Calculated properties

2H-MoS2 in P63/mmc, No. 194, niobium on the molybdenum site next to a missing sulfur atom, 2H polytype, at the measured lattice, charge -1, atom: Nb with 5 S at 2.41 to 2.43 Å and 2 Mo at 3.09 Å, part of the defect / DFT (r2SCAN) (remark: the vacancy's electrons may be shared out unevenly) / ground-state q_Bader(Nb): 1.49 e
TiN in Fm-3m, Nb migration by the interstitial mechanism / DFT (r2SCAN) / Bader charge on Nb at the saddle point: 1.18 e / magnetic moment of Nb at the transition state: 0 Bohr magnetons / relaxation volume at the saddle point: 27.3 Å³ / minimum Nb-N distance at the transition state: 2.00 Å / minimum Nb-Ti distance at the transition state: 2.23 Å
amorphous Cu50Ta50 with one Ta atom replaced by Nb, mean over sites / DFT (r2SCAN) (remark: a learned potential made the glass) / Bader effective charge of Nb, positive for electron loss: 0.54 e / Bader region volume of the Nb atom: 15.9 Å³ / on-site magnetic moment of Nb: 0 Bohr magnetons / nearest-neighbor distance of Nb: 2.54 Å
amorphous Ta39Al14N47 with one Ta atom replaced by Nb, mean over sites / DFT (r2SCAN) (remark: a learned potential made the glass) / Bader effective charge of Nb, positive for electron loss: 1.30 e / Bader region volume of the Nb atom: 14.0 Å³ / on-site magnetic moment of Nb: 0 Bohr magnetons / nearest-neighbor distance of Nb: 2.10 Å
monoclinic ZrO2 in P21/c, No. 14, niobium on the zirconium site next to strontium on the zirconium site, charge -1, atom: Nb with 7 O at 1.84 to 2.26 Å, part of the defect / DFT (r2SCAN) / ground-state q_Bader(Nb): 2.80 e
added Nb atom in a-W39Si23N38, relaxed from the largest voids, mean over sites / DFT (r2SCAN) (remark: a learned potential made the glass) / net atomic charge of Nb at its resting site from Bader analysis: 1.67 e / QTAIM atomic volume of Nb at the equilibrium position: 12.7 Å³ / local magnetic moment of Nb in the relaxed position: 0 Bohr magnetons / first-neighbour distance of the Nb atom at its local energy minimum: 2.08 Å
tetragonal Ta4N5 in I4/m, No. 87, interstitial niobium atom / DFT (r2SCAN) / QTAIM atomic charge q(Nb): 1.58 e / atomic magnetic moment of niobium: 0 Bohr magnetons / relaxation volume: 7.1 Å³ / nearest Nb–N separation: 2.21 Å
tetragonal Al3Ti in I4/mmm, No. 139, niobium on the titanium site / DFT (r2SCAN) / QTAIM atomic charge q(Nb): -0.41 e / atomic magnetic moment of niobium: 0 Bohr magnetons / relaxation volume: 0.5 Å³ / nearest Nb–Al separation: 2.72 Å
tetragonal W2N in I41/amd, No. 141, diffusion of interstitial niobium / DFT (r2SCAN) / Bader charge on Nb at the saddle point: 0.85 e / magnetic moment of Nb at the transition state: 0 Bohr magnetons / relaxation volume at the saddle point: 27.6 Å³ / minimum Nb-N distance at the transition state: 2.15 Å / minimum Nb-W distance at the transition state: 2.26 Å